Simulation summary

| crystal | space group | case | method | remark | result |
|---|---|---|---|---|---|
| Ge$_2$Sb$_2$S$_5$ | P-3m1, No. 164 | - | DFT (r2SCAN) | - | crystal density 4.18 g/cc; energy relative to competing phases 162 meV atom⁻¹; cohesive energy (E$_{coh}$) 3.23 eV atom⁻¹ |
| Hg$_4$BeSe$_5$ | I-4, No. 82 | H interstitial | the study of a defect in HSE06 (with r²SCAN+rVV10's lattice and size correction) | - | formation energy of interstitial H⁺ at the valence band maximum (HSE06, relative to H$_2$ gas) 0.56 eV |
| Ag$_2$PbSe$_3$ | Cc, No. 9 | (011) facet | r²SCAN+rVV10 | perhaps lowered by a distortion | surface formation energy 0.37 J/m^2 |
| Ti$_5$P$_3$ | Pnma, No. 62 | (010) facet | DFT (r2SCAN) | - | work function φ 4.01 eV |
| Ag$_3$Ga | P-6m2, No. 187 | - | r²SCAN+rVV10 | - | shear modulus μ 35 GPa; Young's modulus 95 GPa |
| Ti$_5$N$_4$ | P-3m1, No. 164 | - | DFT (r2SCAN) | - | bulk modulus 252 GPa |
| MgFeCrO$_4$ | P4$_1$22, No. 91 | - | r²SCAN+U | - | E$_{form}$ -2.37 eV atom⁻¹ |
| Nb$_4$Au | R-3m, No. 166 | (01-18) facet | DFT (r2SCAN) | - | surface formation energy 2.02 J/m^2 |
| SrAl$_2$As$_2$O$_7$ | R32, No. 155 | - | DFT (r2SCAN) | - | crystal density 3.63 g/cc; energy relative to competing phases 1 meV atom⁻¹; cohesive energy (E$_{coh}$) 5.41 eV atom⁻¹ |
| Ca$_{47}$VSn$_{16}$O$_{16}$ | I4/mmm, No. 139 | - | DFT (r2SCAN) | - | volume 22.2 Å3/atom |
| YNbB$_4$ | P6/mmm, No. 191 | - | r²SCAN+rVV10 | - | calculated energy gap 0.00 eV |
| NaTl7S8O24F8 | Cm | - | hybrid DFT (HSE06) | - | volume 17.3 Å3/atom |
| IrPt5 | P-3m1 | - | DFT (r2SCAN) | - | volume 15.1 Å3/atom |
| Hg$_3$BeTe$_4$ | P-43m, No. 215 | (110) facet | DFT (r2SCAN) | - | surface formation energy 0.18 J/m^2 |
| CaPd4As2 | P42/mnm | (201) surface | DFT (r2SCAN) | - | surface formation energy 1.08 J/m^2 |
| ordered MgSe$_{0.2}$S$_{0.8}$ | I4/mmm, No. 139 | - | DD-RSH-CAM with spin-orbit coupling | - | calculated energy gap 4.03 eV |